With DFT-LDA, we obtain for a 2D sheet of Sb2Se3 in #62 (3 layers thick) a harmonic average of the effective mass of holes over crystal directions of 0.354 m₀.
Calculations on a 2D sheet of ordered W0.5Mo0.5S0.5Se1.5 in #31 (3 layers thick) with r²SCAN+D3(BJ) yield a harmonic average of the effective mass of holes over crystal directions of 1.098 m₀.
With GGA-PBE, we obtain for ordered Li2Se0.25S0.75 in #221 a harmonic average of the effective mass of holes over crystal directions of 0.690 m₀, a GH of 31.15 GPa, a polycrystalline Young's modulus (Hill) of 73.75 GPa, a maximum zone-centre vibrational frequency of the computational cell of 497.2 1/cm, a ΔH_mix relative to Li2S (Fm-3m) and Li2Se (Fm-3m) of 5.312 meV atom⁻¹ and a Poisson's ratio (Hill) of 0.184.
Calculations on BaSr2HfTi2O9 in #164 with GGA-PBE (remark: doubtful) yield a harmonic average of the effective mass of holes over crystal directions of 1.226 m₀.
With mBJ, we obtain for In6AlGaN8 in Cm a harmonic average of the effective mass of holes over crystal directions of 0.412 m₀.
With PBE+D3(BJ), we obtain for a 2D sheet of BiSb3Se4Te2 in #6 (2 layers thick) a harmonic average of the effective mass of holes over crystal directions of 0.274 m₀.
Calculations on Cu8O2SeS in #216 with GGA-PBEsol yield a harmonic average of the effective mass of holes over crystal directions of 0.378 m₀.
With GGA-PBEsol, we obtain for Hf2NiPtGe2 in P-4m2 a harmonic average of the effective mass of holes over crystal directions of 0.468 m₀.
With rSCAN, we obtain for Ba2SrHf3O9 (barium strontium hafnium oxide) in #65 (remark: doubtful) a harmonic average of the effective mass of holes over crystal directions of 1.245 m₀.
Calculations on ordered GaP0.4As0.6 in #44 with GGA-PBEsol yield a harmonic average of the effective mass of holes over crystal directions of 0.136 m₀, a GH of 47.17 GPa, a polycrystalline Young's modulus (Hill) of 117.0 GPa, a Poisson's ratio (Hill) of 0.241 and an empirically estimated Vickers hardness of 7.123 GPa.
With DFT-LDA, we obtain for hexagonal GaS a harmonic average of the effective mass of holes over crystal directions of 0.369 m₀.
With DFT-LDA, we obtain for ordered ZrS0.5Se1.5 in #8 a harmonic average of the effective mass of holes over crystal directions of 0.338 m₀.